Computed values

Task: estimate the r2SCAN+rVV10 result for PbS2 in I4/mcm.
Answer: density 6.42 g/cm³, energy above competing phases 27 meV/atom and cohesive energy 3.51 eV/atom

Task: estimate the r2SCAN, of the electrons alone, at long wavelengths result for ZrSnSe4 in Cmc21.
Answer: birefringence 0.605 and refractive index 2.950

Q: What does r2SCAN meta-GGA give for OsAsTe in P21/c (temperature: 300)?
A: The lattice thermal conductivity in its best direction at 300 K by the Boltzmann equation in r2SCAN is 26.97 W/(m K), the mean lattice thermal conductivity with one isotope of each element at 300 K by the Boltzmann equation in r2SCAN is 26.89 W/(m K), the share of the heat-carrying phonons' scattering that is by four-phonon collisions at 300 K by the Boltzmann equation in r2SCAN is 3 % and the free path beyond which half of the heat is carried at 300 K by the Boltzmann equation in r2SCAN is 90.6 nm.

Task: estimate the r2SCAN meta-GGA result for ThSbAs in I4/mmm.
Answer: density 8.83 g/cm³, energy above competing phases 23 meV/atom, cohesive energy 4.92 eV/atom and states at Fermi level 0.27 per eV per atom

Task: estimate the HSE06 hybrid DFT result for CsRb3NaH5 in P4/nmm.
Answer: computed least direct gap 3.91 eV

Task: estimate the r2SCAN meta-GGA result for fluorite calcium fluoride.
Answer: density 3.22 g/cm³, energy above competing phases -1389 meV/atom and cohesive energy 5.53 eV/atom
In the lab, it shows a density of 3.18 g/cm³ (cubic, 293 K) and a cohesive energy of 1548 kJ/mol (enthalpy of atomization).

Task: estimate the HSE06 hybrid DFT result for RbVB2O6 in Cc.
Answer: computed band gap 4.06 eV

Q: What does r2SCAN meta-GGA give for RbNaGa2As2 in P-6m2?
A: The volume is 24.4 Å³/atom.

Task: estimate the r2SCAN meta-GGA result for Li5(O2)F3 in P-6m2.
Answer: volume 8.2 Å³/atom

Task: estimate the r2SCAN meta-GGA result for Pd2AuIn in I4/mmm.
Answer: resistivity at 300 K of a square wire 8 nm wide in r2SCAN 13.0 μΩ cm

Q: What does r2SCAN meta-GGA give for RhB in P63/mmc?
A: The net magnetic moment is 0.00 μB/atom.

Task: estimate the r2SCAN meta-GGA result for Na2Be(CO3)2 in C2.
Answer: electronic permittivity 2.21, lowest optical vibration 129 cm⁻¹, highest vibration at Γ, with the longitudinal shift 1649 cm⁻¹ and polar coupling factor 1/ε∞ − 1/ε0 0.245

Q: What does r2SCAN meta-GGA give for Ta2WCN2 in Pm?
A: The net magnetic moment is 0.00 μB/atom.

Q: What does DFT (PBE) give for LiYPd2 in Fm-3m?
A: The volume is 18.5 Å³/atom.

Q: What does r2SCAN+rVV10 give for La4In4TeI in P-6m2?
A: The density is 6.59 g/cm³, the cohesive energy is 4.19 eV/atom and the states at Fermi level is 0.38 per eV per atom.

Task: estimate the r2SCAN meta-GGA result for Y3NiGa5 in P-62m.
Answer: phonon-limited resistivity at 300 K along the best direction in r2SCAN 37.49 μΩ cm, ratio of the highest to the lowest resistivity by direction in r2SCAN 1.02, phonon-limited resistivity at 77 K by Ziman's formula in r2SCAN 5.79 μΩ cm, rise of the phonon-limited resistivity with temperature at 300 K in r2SCAN 0.36 % per K, Drude lifetime of the electrons at 300 K in r2SCAN 18.3 fs and plasma energy in r2SCAN 2.66 eV

Task: estimate the r2SCAN with spin-orbit coupling result for PdPtGe2Se2 in P21.
Answer: spin splitting at the valence edge in r2SCAN 53 meV, spin splitting at the conduction edge in r2SCAN 77 meV and valley splitting of the valence edge in r2SCAN 0.000 meV

Q: What does r2SCAN+rVV10 give for K2SnTe2 in Immm?
A: The volume is 36.7 Å³/atom.

Q: What does r2SCAN meta-GGA give for CsAu3Ge in P4mm?
A: The density is 10.49 g/cm³, the energy above competing phases is 51 meV/atom, the cohesive energy is 3.17 eV/atom and the states at Fermi level is 0.15 per eV per atom.

Q: What does r2SCAN+rVV10 give for NaAlSnSe4 in I-4?
A: The formation energy is -0.85 eV/atom.

Q: What does DD-RSH-CAM with spin-orbit coupling give for ZnGa2GeO6 in R3?
A: The computed excess of the least direct gap over the band gap by DD-RSH-CAM is 0.08 eV.

Q: What does HSE06 hybrid DFT give for Cs4KLiGa2F12 in R-3m?
A: The computed least direct gap is 8.69 eV.

Q: What does r2SCAN meta-GGA give for NaZrRuH6 in F-43m?
A: The largest atomic moment is 0.35 μB, the magnetisation is 0.12 T, the size of the spin polarisation at Fermi level is 69 % and the lead of parallel spins over the best other order is 28 meV per magnetic atom.

Task: estimate the r2SCAN meta-GGA result for ScNb3O6 in P6322 (remark: without LO-TO splitting).
Answer: highest zone-center phonon frequency 708 cm-1

Q: What does r2SCAN+rVV10 give for SrMgGe in Pnma?
A: The hole mass in the heaviest direction is 0.53 mₑ, the holes' distance to the next band at their edge is 0.21 eV, the electrons' least distance to the next band, among the states near their edge is 0.17 eV, the holes' least distance to the next band, among the states near their edge is 0.00 eV, the mean mass of the heavier carrier is 0.41 mₑ and the contrast between the electrons' and the holes' directions is 11.4.

Q: What does r2SCAN meta-GGA give for PtAsS in P213?
A: The net magnetic moment is 0.00 μB/atom.

Q: What does r2SCAN+rVV10 give for HgPdPt3S5 in C2?
A: The net magnetic moment is 0.00 μB/atom.

Q: What does r2SCAN meta-GGA give for KHg4 in I4/mmm?
A: The net magnetic moment is 0.00 μB/atom.

Q: What does r2SCAN+rVV10 give for BaPdAs in P-6m2?
A: The net magnetic moment is 0.00 μB/atom.

Q: What does linear response in PBEsol give for ordered LaIn0.25Al0.75 in Amm2?
A: The electron-phonon coupling λ is 0.29.

Q: What does DFT (PBEsol) give for Na2AuPb in F-43m?
A: The logarithmic mean energy of the phonons that couple is 6.0 meV, the London penetration depth without defects is 49 nm, the coherence length without defects is 2202 nm and the product of λ and the phonons' mean square energy is 30 meV².

Task: estimate the r2SCAN+rVV10 result for Si2H2S in Cmcm.
Answer: density 1.67 g/cm³, energy above competing phases 87 meV/atom and cohesive energy 3.63 eV/atom